Within DFT-PBEsol, 3C-SiC (F-43m) is found to have an energy relative to the P3m1 structure of -224.6 meV/atom.